α-cristobalite SiO2(101) with 4.9 single silanols per nm², etch step (*O)3SiCl + H2O(g) → (*O)2SiCl(OH) + *OH (H2O breaking the Si-O back bond), 1.63 nm² cell
functional: r2SCAN+rVV10
highest occupied level of the slab (before the step, relative to vacuum): -8.23 eV
lowest unoccupied level of the slab (before the step, relative to vacuum): -1.58 eV
change in the cell's outward dipole (at the transition state, from the surface before the step): 0.15 e Å

VN (vanadium nitride) in P-6m2, Co on the N site (Co(N))
functional: PBEsol on r2SCAN geometries
remark: not checked against measurements
solution energy (against bulk Co and N2): 7.63 eV

bare Al(111), surface Al atom (bonded to 6 Al, and to N of the adsorbate; 0.6 Å above the adsorbate-free surface's top heavy atom) beside the adsorbed product of the step SiMe3(NMe2) → SiMe3* + NMe2*, coverage 0.91 per nm²
functional: r2SCAN on r2SCAN+rVV10 geometries
remark: the product may have lower forms
Bader charge of Al (ground state): 0.96 e
Bader charge of Al (with the core hole, counting its charge): -0.11 e

MFM capacitor at V = 0 (film: Pca21 Hf0.5Zr0.5O2 (001), both electrodes: Mo (110)), 8 cation planes thick, ordered alloy, bcc Mo strained to fit the film, abrupt single-domain model, polarization counted from cubic fluorite, polarized from bottom to top, with one O vacancy between cation planes 2 and 3 from the bottom, on a site that is fourfold in the bulk, one per 79 Å², neutral cell
functional: RPBE on r2SCAN+rVV10 geometries
remark: not checked against measurements
vacancy formation energy (relative to O2 at 0 K, uncorrected): 5.46 eV

amorphous In-Ga-Zn oxide (In:Ga:Zn = 2:1:1), Ga atom (bonded to 4 O at 1.79 to 1.90 Å), defect-free, quenched sample 5
functional: LAK on r2SCAN geometries
remark: such values missed their lab check; a learned potential made the glass
quadrupole coupling C_Q of ⁷¹Ga: 16.5 MHz

gas-phase dissociative electron attachment e⁻ + c-C4HF7 → C4HF6 (SMILES F[C]1C(F)C(F)(F)C1(F)F) + F⁻, parent molecule: heptafluorocyclobutane
functional: r2SCAN-D4//ωB97X-D3(BJ)
remark: not checked against measurements
thermochemical threshold energy at 0 K: 1.46 eV

surface reaction Ti(NH3)F4_ads → Ti(NH3)F3_ads + F_ads on TiN(100), N/Ti termination
functional: harmonic transition-state theory on RPBE//rev-vdW-DF2
remark: a lower minimum than the products' lies just after the saddle
log10 of the backward rate constant in s⁻¹ (300 °C, per site at unit coverages): 7.6

W(110) (clean surface), inhibitor layer of methanesulfonic acid (bound by MeSO3H → CH3SO3* + ½ H2), grafting density 0.7 molecules/nm², 1.48 nm² simulation cell
functional: r2SCAN+rVV10
fraction of the surface covered by the molecules' van der Waals spheres: 0.14
diameter of the widest opening: 9.7 Å
mean height of the molecules' top atoms above the surface: 4.8 Å

amorphous-phase Ga2O3, Ga atom (neighbours O at 1.82, 1.83 and 1.93 Å; nearest metal Ga at 2.90 Å; 2.63 Å from the defect) with the most spin in its sphere at interstitial H (charge 0; as a hydroxyl; nearest metals Ga at 2.4 Å, Ga at 2.6 Å, Ga at 2.6 Å, Ga at 3.2 Å and Ga at 3.2 Å)
functional: HSE06 on r2SCAN geometries
remark: not checked against measurements; a learned potential made the glass; this method's Ga and In couplings were 30 to 70% too small in two measured radicals; the isotropic part lacks core polarization; this form is never the stable one in HSE06
isotropic ⁶⁹Ga hyperfine coupling: 2513 MHz
principal ⁶⁹Ga hyperfine value (smallest in size): 2436 MHz
principal ⁶⁹Ga hyperfine value (middle in size): 2439 MHz
principal ⁶⁹Ga hyperfine value (largest in size): 2663 MHz

4H-silicon carbide in P6_3mc, Li on the C site (Li(C)), 4H, [Li_C(k)] = 1×10²⁰ cm⁻³, q = +3, Li atom relaxed off-site, akin to an interstitial–vacancy complex, electron–phonon scattering not included
functional: r2SCAN + T-matrix and Boltzmann transport
remark: this method missed its lab check on dopants that give free carriers; the defect's scattering is probably a little low
mean phonon-defect scattering rate (2 THz): 0.59 ns⁻¹
mean phonon-defect scattering rate (3 THz): 20 ns⁻¹
mean phonon-defect scattering rate (4 THz): 36 ns⁻¹
mean phonon-defect scattering rate (6 THz): 230 ns⁻¹
mean phonon-defect scattering rate (8 THz): 120 ns⁻¹
mean phonon-defect scattering rate (12 THz): 140 ns⁻¹

a-In–Ga–Zn–O with cation ratio In:Ga:Zn = 10:1:1, O atom (bonded to 3 In; 2.90 Å from the defect) at interstitial H (charge -1; as a hydroxyl; nearest metals In at 2.4 Å, In at 2.5 Å, In at 2.6 Å, In at 2.7 Å and In at 2.9 Å)
functional: r2SCAN
remark: such values missed their lab check; a learned potential made the glass; the structure isn't a minimum in HSE06; it may ionize in a larger cell; metals trap two of the electrons, and in HSE06 such forms are almost never as stable as charge +1; includes a lasting rearrangement of the glass
quadrupole coupling C_Q of ¹⁷O: 5.51 MHz
field-gradient asymmetry η: 0.53

wurtzite zinc oxide, vacancy-Cu pair (V(Zn)–Cu(Zn)), charge -2, spin 1/2, about Cs symmetry, nucleus: Zn with 4 O at 1.94 to 1.97 Å, 3.29 Å from the atom with the most spin
functional: DD-PBE0 on HSE06 geometries
remark: the isotropic part lacks core polarization
isotropic ⁶⁷Zn hyperfine coupling a: -1.21 MHz
axial ⁶⁷Zn hyperfine coupling b (A∥ = a + 2b): 0.19 MHz

clean germanium (100) surface with p(2×2) ordering of buckled dimers, PCl3 adsorbed, in-plane cell area 1.28 nm², pressure of the gas 10 Pa
functional: transition-state theory on HSE06-D3(BJ)//r2SCAN+rVV10
remark: not checked against measurements
log10 of the equilibrium fractional coverage by the intact molecule, ignoring reactions (250 °C): -2.9

amorphous Ga-Zn-O with Ga:Zn = 5:1, Ga atom (bonded to 4 O; 3.75 Å from the defect) at an O vacancy holding one H (charge -1; as H on metal; the missing O was bonded to 3 Ga; nearest metals Ga at 1.3 Å, Ga at 2.0 Å, Ga at 2.4 Å, Ga at 3.0 Å and Ga at 3.5 Å)
functional: HSE06 on r2SCAN geometries
remark: such values missed their lab check; a learned potential made the glass; metals trap two of the electrons, and in HSE06 such forms are almost never as stable as charge +1
quadrupole coupling C_Q of ⁷¹Ga: -8.6 MHz

WO3 in P21/c, interstitial Cl
functional: r2SCAN with HSE06 band edges
remark: a lower state may be missing; the host's gap is unsure
transition level above valence band (+3/+1): 1.46 eV
transition level below conduction band (+3/+1): 1.65 eV
transition level above valence band (+1/-1): 2.50 eV
transition level below conduction band (+1/-1): 0.61 eV

Co(NO)(ads) → Co(ads) + NO(ads) on CoSi(100) with mixed Co/Si termination
functional: harmonic transition-state theory on RPBE//rev-vdW-DF2
remark: an earlier saddle may be higher
log10 of the forward rate constant in s⁻¹ (200 °C): 5.8
log10 of the forward rate constant in s⁻¹ (300 °C): 7.0
log10 of the forward rate constant in s⁻¹ (400 °C): 7.9
log10 of the backward rate constant in s⁻¹ (300 °C, per site at unit coverages): 9.4